One triplet O2 molecule in regular-density glassy SiO2 (structure created by bond switching) (in the ring of 9 Si and 9 O atoms forming one cell's bottleneck, centred 1.98 Å from the nearest atom of the undisturbed network, closest approach 2.49 Å (O to O)) was studied in r²SCAN+rVV10 (remark: the glass is a bond-switching model; the search can miss sites where the gas takes an electron or reacts), where its jump length across the barrier equals 6.8 angstrom, its largest net atomic displacement in the glass network on barrier crossing equals 0.0 angstrom, its activation energy for that single hop out of the shallower well (coarser computational settings) equals 1.00 eV and its single-hop migration barrier from the deeper site (coarser settings) equals 1.01 eV.
Within DD-PBE0, interstitial hydrogen in amorphous indium gallium zinc oxide (In:Ga:Zn = 1:3:6) (remark: a learned potential made the glass; not checked against measurements; some of its traps are shallow in r2SCAN, and may ionise in a larger cell) is found to have a spread (1σ) of the +1/-1 defect transition level over sites of 0.22 eV and a σ of ε(+1/-1) over sites, after any downhill hop at each charge of 0.22 eV.
An interstitial Ti atom (Ti_i) in monoclinic HfO2 (charge -1, spin 1/2, about C1 symmetry, nucleus: Ti with 6 O at 2.05 to 2.64 Å and 3 Hf at 2.51 to 2.79 Å, part of the defect and with the most spin) was studied in PBEsol on HSE06 geometries, where its net spin within the atom's Voronoi cell equals 0.450 electrons.
self-trapped holes (a peroxide at charge +2) in amorphous In-Ga-Zn oxide (In:Ga:Zn = 5:1:6) (on atoms within a few Å of an O site at the top of the valence band, originally bonded to Zn at 1.87 Å, Zn at 1.87 Å, Zn at 1.93 Å) was studied in DD-PBE0 (remark: a learned potential made the glass; not checked against measurements, and a related check on crystals missed; one site in one model), where its E_CBM - E(+2/0) equals 1.75 eV and its E(+2/0) - E_VBM equals 1.07 eV.
An interstitial H atom (H_i) in AlAs (charge +1, Cs but nearly C3v symmetry, local vibrational mode: the 6th highest of 6, in a phonon gap) was studied in r2SCAN meta-GGA, where its squared amplitude of the normalised mass-weighted eigenvector on one Al atom at a distance of 1.82 Å from the defect H equals 0.38, its fraction of the mode's kinetic energy localized on the defect's H atom equals 0.21, its mode KE fraction on one nearby As equals 0.09, its squared amplitude of the normalised mass-weighted eigenvector on one As atom at a distance of 1.54 Å from the defect H equals 0.09 and its vibration angle of the defect's H atom from a ⟨110⟩ direction equals 21 deg.
MoO2Cl2 adsorbed on a full inhibitor layer of butyltrihydroxysilane (bound by Si(nBu)(OH)3 + OH* → SiC4H11O3* + H2O; 3.6 per nm²) on amorphous Al2O3 with 7.2 OH per nm² (1.11 nm² cell) was studied in r²SCAN+rVV10 (remark: one patch of a glass that a learned potential made; the slab has a lower form), where its shortest molybdenum–oxygen distance, from the molecule to an inhibitor equals 2.22 angstrom, its Mo height of the precursor above the pristine layer's top heavy atom equals -2.5 angstrom and its net Bader charge on the adsorbed molecule equals -0.11 e.
Within LC-ωPBE-D3(BJ)/SMD//B3LYP-D4, the aqueous cleavage of the Si-O bond of SiF3-OSO2OH (a cluster model of SiO2 in sulfuric acid) by acid hydrolysis with H3O⁺ (extra explicit waters: 3, etchant: 1 M, mechanism: associative) (remark: this method missed its lab check; no saddle was found, so a constrained structure stands in for it; probably too high, as the hydronium must stay beside the bond) is found to have a relative free energy of TS2 at 25 °C (Si-O bond formation, separated reactants taken as zero) of 14.8 kJ mol⁻¹.
Within B2GP-PLYP-D3(BJ)//ωB97X-D3(BJ), the gas-phase dissociative ionization e⁻ + Htfac → tfac + H⁺ + 2 e⁻ (parent molecule: trifluoroacetylacetone (enol), tfac: the neutral radical of the trifluoroacetylacetonato ligand) (remark: this method's mean absolute error is over its lab check's limit) is found to have a thermodynamic energy threshold E_thr at 0 K of 17.67 eV.
Within RPBE//r²SCAN+rVV10, the etch step (*N)2(*NH)Si(OH) + H2O(g) → (*N)(*NH)Si(OH)2 + *NH (H2O breaking the Si-N back bond (to *N)) on OH/NH-terminated β-Si3N4(0001) (6.0 OH/nm², 6.0 NH/nm²) (computational cell spanning 1.50 nm² in the surface plane) (remark: r2SCAN+rVV10 missed its lab check on barriers; the surface is metastable, as it has a lower form) is found to have a forward barrier from the adsorbed state of 2.12 eV, an ETS (relative to separated reactants) of 1.89 eV and a reverse barrier of 0.52 eV.
Cl hopping between interstitial positions in monoclinic Ga2O3 (path: the lowest for long-range travel along one line, charge -1) was studied in r2SCAN meta-GGA (remark: not checked against measurements), where its migration barrier Em equals 0.21 eV.
gaseous HNCO⁺ (doublet, cation of: isocyanic acid) was studied in ωB97X-D3(BJ), where its harmonic vibrational frequency of mode 1 of 6 (ascending order) equals 496 cm-1, its harmonic vibrational frequency of mode 2 of 6 (ascending order) equals 523 cm-1, its harmonic vibrational frequency of mode 3 of 6 (ascending order) equals 813 cm-1, its harmonic vibrational frequency of mode 4 of 6 (ascending order) equals 1196 cm-1, its harmonic vibrational frequency of mode 5 of 6 (ascending order) equals 2138 cm-1 and its harmonic vibrational frequency of mode 6 of 6 (ascending order) equals 3402 cm-1.
cyclo[CH2CH2CHCHCH] adsorbed on Si-terminated Mo3Si(110) was studied in rev-vdW-DF2 (remark: this method missed its lab check), where its reaction energy of formation from gaseous CH4 and gaseous H2 equals 4.31 eV.